Crystal	Space group	Case	Theory	Remark	Result
O vacancy in amorphous In-Ga-Sn-Zn oxide (In:Ga:Sn:Zn = 2:1:1:2)	-	electron chemical potential at the CBM, ½O2 as the reservoir	HSE06 (relaxed in HSE06)	a learned potential made the glass; not checked against measurements	formation energy spread (1σ) over sites at charge +2 0.73 eV
interstitial O in amorphous In-Ga-Zn oxide (In:Ga:Zn = 2:1:2)	-	at a site where it rests at charge 0 as a peroxide ion, with O bonded to Ga at 1.97 Å, In at 2.24 Å, and O bonded to Zn at 1.98 Å, Zn at 2.00 Å, Zn at 2.43 Å	HSE06	a learned potential made the glass; not checked against measurements, and a related check on crystals missed; one site in one model; a lower form exists; includes a lasting rearrangement of the glass	E(0/2−) - E_VBM 1.41 eV
C2/Rh(100)	-	-	optB88-vdW//rev-vdW-DF2	the same calculation in rev-vdW-DF2 missed its lab check	formation energy referenced to gas-phase CH4 and H2 3.18 eV
amorphous In-Ga-Zn-O (In:Ga:Zn = 3:1:1)	-	O atom (bonded to 2 In and 1 Ga; 3.32 Å from the defect) at an O vacancy (charge 0; the missing O was bonded to 3 In and 1 Zn; nearest metals In at 2.0 Å, In at 2.1 Å, Zn at 2.5 Å, In at 2.7 Å and Zn at 2.9 Å)	HSE06 on r²SCAN geometries	such values missed their lab check; a learned potential made the glass; it may ionize in a larger cell	¹⁷O quadrupole coupling C_Q (eQV_zz/h) 5.67 MHz
silanol-terminated SiO2(101) in the α-cristobalite structure, α_OH = 4.9 OH/nm² (single silanols only)	-	reaction O-GeMe3* + O3 → O-GeMe2(OOOMe)* (oxidant's insertion; following O-H* + GeMe4 → O-GeMe3* + CH4; the grafted Ge is bonded to one O of the surface), A = 1.63 nm² per surface cell	r²SCAN+rVV10	not checked against measurements	adsorption energy before reaction (negative if bound) -0.28 eV; energy of the product relative to the separated reactants -2.53 eV; energy of the product at the best site found, relative to the separated reactants -2.86 eV
bromine-modified α-Al2O3(1-102) (0.8 O/nm² of the bare surface replaced, each by 2 Br)	-	reaction O(surface) + 2 HBr(g) → 2 Br(surface) + H2O(g), surface area of 1.22 nm² per cell	r²SCAN+rVV10	not checked against measurements	mean ΔE_rxn from zero up to this coverage -1.14 eV
gas-phase adduct of Rh(CH2CHCH2)(CO) with SiHCl3 preceding oxidative addition to form RhH(CH2CHCH2)(SiCl3)(CO)	-	total electron spin 0	ωB97X-D3(BJ)	-	r(Si–H) of the scissile bond 1.47 Å; Mayer bond order for the silicon–hydrogen bond that undergoes cleavage in the reaction 0.95; r_Rh–Si (bond formed during the reaction) 2.25 Å; Mayer bond order (MBO) of the Rh–Si bond created during the reaction 0.93; r_Rh–H (bond formed during the reaction) 3.24 Å; Mayer bond order (MBO) of the Rh–H bond created during the reaction 0.00
ZnTe	F-43m	vanadium (V, which isn't a vacancy) on Zn's site	HSE06	-	r_min(V–Te), charge state q = +1 2.63 Å; off-center distance of the V dopant, charge state +1 0.08 Å; r_min(V–Te), charge state q = 0 2.69 Å; off-center distance of the V dopant, charge state 0 0.13 Å; r_min(V–Te), charge state q = -1 2.67 Å; off-center distance of the V dopant, charge state -1 0.10 Å
wurtzite GaN	-	Be atom occupying a Ga lattice site next to a Zn atom occupying a Ga lattice site, ground-state structure at each charge state q	r2SCAN	not checked against measurements	algebraically smallest eigenvalue of P_ij, the elastic dipole tensor, in the -1 charge state with E_F at the valence-band edge (positive if the crystal expands) -10.7 eV; intermediate principal double-force moment of the defect (elastic dipole, positive = expansive), charge -1, Fermi level at the top of the valence band -6.7 eV; highest principal component of the elastic dipole tensor, P_max (charge state -1, Fermi level at the valence band maximum, positive for expansion of the host) -3.4 eV
PH3 on (2×2)-reconstructed GaAs(100) terminated in As–S bonded pairs	-	undissociated, 0.78 molecules/nm²	r²SCAN+rVV10	not checked against measurements; a bond of the surface opens	energy of adsorption, negative when adsorption is favorable -0.45 eV
amorphous InGaZnO4 with a low mass density of 4.75 g cm⁻³	-	In atom (bonded to 5 O; 3.20 Å from the defect) at an O vacancy (charge +2; the missing O was bonded to 2 In and 1 Ga; nearest metals Ga at 2.1 Å, In at 2.3 Å, In at 3.2 Å, In at 3.2 Å and Zn at 4.0 Å)	LAK on r²SCAN geometries	such values missed their lab check, which had only other elements; a learned potential made the glass; includes a lasting rearrangement of the glass	¹¹⁵In quadrupolar coupling constant C_Q -252 MHz
fluorinated m-HfO2(-111) with 18.3 F/nm²	-	reaction HfH3* + F* + SiH4(g) → HfH4* + SiH3F(g) at a top Hf atom (originally bonded to 6 F; already out on the surface, 6.3 Å from its lattice site), rebuilt surface, 1.31 nm² simulation cell	HSE06-D3(BJ)//r²SCAN+rVV10	not checked against measurements; includes a rearrangement of the surface; the last uptake includes an O atom's return to its site; the surface has many rebuilt forms, and lower ones may exist; the surface is metastable, as it has a lower form	ΔE of ligand uptake 0.69 eV